Calculated properties

the breakdown of adsorbed Al(N(CH3)2)2Cl into surface-bound Al(N(CH3)2)Cl and N(CH3)2 fragments on the aluminum-terminated (110) face of Al3Ti was studied in rev-vdW-DF2 (remark: this method puts whole depositions too far uphill), where its energy of reaction with all species adsorbed separately equals 0.04 eV.
Intact adsorbed AlH3(NMe3) on clean RuAl(110) surface (adsorbate coverage of 1.00 per nm²) was studied in r2SCAN on r2SCAN+rVV10 geometries (remark: partly dissociated, with a bond stretched by over 18%), where its work function with the adsorbate present equals 3.45 eV.
Within ωB97X-D3(BJ), the first-order saddle point along the gas-phase oxidative-addition pathway from Ni(CO)3 + CH4 to NiH(CH3)(CO)3 (on the singlet potential energy surface) is found to have an imaginary frequency ν‡ (absolute value) of 565 cm⁻¹ and a Σq_Hirshfeld (atoms of reactant 1) of 0.19 e.
Within HSE06 hybrid DFT, Se on N's site in beta-Si3N4 in P63/m (on the N site with 3 Si neighbours at a mean 1.73 Å, net spin 1 μB at charge +2 and 0 μB at charge +1, in a metastable form at charge +1) is found to have an E(2+/+) - E_VBM of 0.34 eV and an E_CBM - E(2+/+) of 5.43 eV.
A missing carbon atom neighboring boron on the carbon site in 4H-carborundum (ground-state structure at each charge state q) was studied in r2SCAN meta-GGA (remark: not checked against measurements), where its defect relaxation volume for q = 0 equals 3.6 Å3, its dE_f/dε for biaxial strain in the (001) plane, tension positive, q = 0 equals -55 meV/%, its dE_f/dε for uniaxial stress ∥ [100] (ε > 0 in tension, q = 0, min. over orientations) equals -60 meV/% and its strain sensitivity of the defect formation energy under [100] uniaxial tensile stress, signed maximum over orientations (q = 0) equals 49 meV/%.
Within GGA-PBEsol, the band of the bend of OH bonded to Ge (the lower in wavenumber of 2 such; one mode per cell) at the reacting site after the step O-H* + SiMe3(NMe2) → O-SiMe3* + HNMe2 on Ge(100)-(2×1) with coadsorbed OH and H (one pair per dimer, all OH along one edge of the dimer row) (simulation cell of 1.3 nm²) (remark: not checked against measurements; the product may have lower forms) is found to have an infrared band strength per cell for out-of-plane polarisation of 54 km/mol.
Within r2SCAN with spin–orbit coupling + Boltzmann transport with a constant mean free path, orthorhombic SrMgPt in Pnma (structure optimized with r2SCAN, axes chosen so that c > a > b) (remark: the same calculation in r2SCAN missed its lab check; the mean Hall coefficient's sign depends on the scattering that is assumed) is found to have an ordinary low-field Hall coefficient R_H for B ∥ a at 295 K (negative for electrons) of -3.29 ×10⁻¹⁰ m³/C, an ordinary Hall effect (OHE) coefficient in a weak b-axis magnetic field at 295 K (negative for electrons) of 3.42 ×10⁻¹⁰ m³/C, a 295 K low-field ordinary Hall coefficient (B along c, electrons negative, holes positive) of -0.625 ×10⁻¹⁰ m³/C and a direction-averaged ordinary low-field Hall coefficient R_H at 295 K (negative for electrons) of -0.164 ×10⁻¹⁰ m³/C.
free-standing rs-MgO(100) (bulk space group Fm-3m, thickness of 8 cation layers) (2×2 surface unit cell, area 35 Å², HF adsorbed on both sides, 2 on each) was studied in one-shot HSE06 on r2SCAN+rVV10 orbitals and geometries (remark: this method missed its lab check; sensitive to the arrangement of H; the k-mesh can miss a band edge), where its mean bulk-based ionization potential (IP) of the top and bottom surfaces equals 7.36 eV.
Within r2SCAN+rVV10, the reaction OH* + aniline → NHPh* + H2O (surface group's replacement) on hydroxylated bixbyite Y2O3(111) surface with a bridging OH density of 3.1 nm⁻² (surface supercell of 1.94 nm²) is found to have a zero-point correction to E_a from the adsorbed state of -0.04 eV, a ZPE correction to the apparent activation barrier, measured from the separated reactants of -0.02 eV and a ZPE(adsorbed state before reaction) − ZPE(separated reactants) of 0.02 eV.
inward diffusion of N at the ferromagnetic Co(0001) surface (2.1 N atoms/nm², from its most stable site on the surface to that up to 2.15 Å deep) was studied in RPBE + harmonic transition-state theory on rescaled rev-vdW-DF2 geometries and vibrations, where its lg(k/s⁻¹) at 200 °C equals -3.3, its lg(k/s⁻¹) at 300 °C equals -0.5 and its lg(k/s⁻¹) at 400 °C equals 1.5.
Within r2SCAN+rVV10, a Janus MoSSe monolayer (Se-Mo-S, S facing up) on a single WSe2 layer in AbA CbC registry (stacking listed bottom to top, anions in uppercase, layers strained to a common in-plane lattice constant) (remark: not checked against measurements) is found to have an energy difference ΔE with respect to the AbA BaB stacking order of 23.35 meV per unit cell, a vertical separation between the closest atomic planes of neighboring layers of 3.394 Å, a potential step (top vacuum minus bottom vacuum) of -753.7 mV, an interlayer shear mode frequency in the rigid-layer approximation of 10.8 cm⁻¹, a LB mode frequency (rigid-layer approximation) of 26.2 cm⁻¹ and a transferred electron density Δn (bottom layer → top layer) of 0.65 ×10¹² cm⁻².
Within transition-state theory on rev-vdW-DF2//r2SCAN+rVV10 (no better than guessing on published processes), the initial uptake of tricarbonyl(trimethylenemethane)ruthenium after the inhibitor aniline (100 Pa; a full layer wherever it stays) on clean W(110) surface versus an a-SiO2 surface with 4.1 OH groups per nm² (precursor pressure of 10 Pa) (remark: this method missed its lab check on sticking probabilities; first steps on ideal surfaces, not a film's selectivity; one patch of a glass that a learned potential made; the limits are for a further step that takes 1 s or no time; the reference surface relaxed to a lower form; the slab has a lower form; this approach missed its lab check on selectivity; uptake on W(110) may be too high) is found to have a lower limit of log10 r_uptake(W(110)) − log10 r_uptake(SiO2) at 250 °C of 7.9, a lower limit of log10 r_uptake(W(110)) − log10 r_uptake(SiO2) at 350 °C of 7.5, an upper bound on log10 of the uptake-rate ratio, W(110) to SiO2, at 250 °C of 10.3 and an upper bound on log10 of the uptake-rate ratio, W(110) to SiO2, at 350 °C of 11.6.
Within DD-r2SCAN, As on Ga's site next to interstitial H in zinc-blende GaAs in F-43m (in its lowest form at each charge) is found to have an E(+/−) - E_VBM of 1.05 eV, a pressure dependence of the (+1/-1) level above E_V, d(E_T − E_V)/dP of 6 meV/GPa and a d(E_C − E_T)/dp, +1/-1 level of 107 meV/GPa.
W 6-mer on clean Si(100) reconstructed p(2×2) with buckled dimers (unreacted on the surface) was studied in GGA-PBEsol (remark: the same calculation in r2SCAN+rVV10 missed its lab check; an atom lies within the surface; rests on an intact structure that is metastable against reacting with the surface; the flat form isn't level), where its energy of the heaped or upright form less the flat-lying form equals -1.52 eV.
Within r2SCAN meta-GGA, an In atom (bonded to 5 O; to 6 O without the defect; 2.48 Å from the defect) at an O vacancy holding one H (charge +1; as H on metal; the missing O was bonded to 2 In and 2 Zn; nearest metals Zn at 1.8 Å, In at 2.1 Å, In at 2.5 Å, Zn at 2.6 Å and In at 3.1 Å) in amorphous mixed oxide of indium, gallium and zinc in the atomic proportions 3:1:2 (remark: such values missed their lab check, which had only other elements; a learned potential made the glass; the sign means little, as η is near 1) is found to have a ¹¹⁵In quadrupolar coupling constant C_Q of -217 MHz and an EFG asymmetry parameter η of 0.96.
Within rev-vdW-DF2, the reaction CoCp(CO)2* → Co(cyclo[CCHCHCHCH])(CO)2* + H* on Si-terminated CoSi2(111) precovered with 16.1 Si per nm² (1.49 nm² cell) (remark: this method missed its lab check on clean surfaces' barriers; the barrier may be too high, as the path starts above the reactants' lowest state; the barrier may be too low, as DFT didn't follow the whole path; it binds differently on the clean surface) is found to have an E_TS(covered) − E_TS(clean), both relative to the gas phase of 0.58 eV.
cubic TaC (tantalum(IV) carbide) in Fm-3m ([100] tensile deformation with full transverse and shear relaxation) was studied in RPBE (remark: the same calculation in r2SCAN missed its lab check; in r2SCAN an instability sets in before the peak), where its ideal tensile strength (ITS, first local maximum in true stress) equals 38.8 GPa.
Within r2SCAN on HSE06 geometries, a vacancy of Zr in ZrSiO4 in I41/amd (charge -3, spin 1/2, about Cs symmetry, nucleus: O with 1 Si at 1.63 Å and 2 Zr at 2.13 to 2.32 Å, 2.86 Å from the atom with the most spin, mean of 2 alike) (remark: this charge is never the stable one; the state is in doubt; in a test radical the isotropic part was over 25% off the all-electron value) is found to have an isotropic ¹⁷O HFCC of -4.70 MHz and a ¹⁷O anisotropic HFCC A_aniso (A∥ = A_iso + 2A_aniso) of -4.39 MHz.
Cl on N's site in wurtzite InN in P63mc (with chemical potentials relative to the elements of -1.95 eV for Cl and -0.2 eV for N) was studied in r2SCAN with HSE06 band edges (remark: an unsure finite-size correction; not converged with the cell's size; not checked against measurements), where its defect formation energy at the valence band maximum (q = +2) equals -1.32 eV and its formation energy ΔE_f with the Fermi level at the center of the bandgap equals -0.64 eV.
Within DD-PBE0 on HSE06 geometries, a ruthenium interstitial in monoclinic hafnium(IV) oxide (charge -1, spin 1/2, about C1 symmetry, nucleus: Hf with 7 O at 2.11 to 2.29 Å and 1 Ru at 2.72 Å, 2.72 Å from the atom with the most spin) (remark: this charge is never the stable one) is found to have an atomic spin population (Voronoi partitioning) of -0.018 electrons.
the reaction AlH(CH3)2* + TiCl4* → AlH(CH3)2Cl* + TiCl3* on Al-terminated γ-TiAl(110) was studied in harmonic transition-state theory on rev-vdW-DF2 (remark: this method missed its lab check on barriers), where its log₁₀(k_1/s⁻¹), forward step, per site with θ = 1 for each adsorbed reactant, T = 200 °C equals 3.8, its log₁₀(k_1/s⁻¹), forward step, per site with θ = 1 for each adsorbed reactant, T = 300 °C equals 5.6 and its log₁₀(k_1/s⁻¹), forward step, per site with θ = 1 for each adsorbed reactant, T = 400 °C equals 6.9.
Within optB88-vdW//rev-vdW-DF2, the dissociation of adsorbed CH3C(CH)CH3 into adsorbed CH3C(CH)CH2 and H on Cu(111) (remark: not checked against measurements) is found to have an energy of reaction with all species adsorbed separately of 0.47 eV.
the fcc Ir(111)/C (12.1 atoms/nm²)/fcc Ir(111) interface (bottom-up layer sequence, 0° between close-packed rows, leads aligned with one another) was studied in GGA-PBEsol (remark: the same calculation in r2SCAN missed its lab check; an idealized interface; a lower structure may exist), where its minimum work of separation equals 3.30 J m⁻².
Within harmonic transition-state theory on r2SCAN+rVV10//rev-vdW-DF2, CC(O)CHC(C)O* dissociation into CHC(C)O* and CCO* on O-precovered Rh(211) (5.6 O/nm²) (A = 1.07 nm²) (remark: the same calculation in rev-vdW-DF2 missed its lab check on clean surfaces' barriers; the layer rearranges into a higher form than its reference, and a lower one may exist; the search may have missed a lower arrangement of the layer; the slab's lower magnetic state isn't used) is found to have a lg(k_fwd/s⁻¹) at 200 °C of 2.1, a lg(k_fwd/s⁻¹) at 300 °C of 4.1, a lg(k_fwd/s⁻¹) at 400 °C of 5.5 and a log10 of the reverse rate constant in s⁻¹ at 300 °C, per site at unit coverages of 2.1.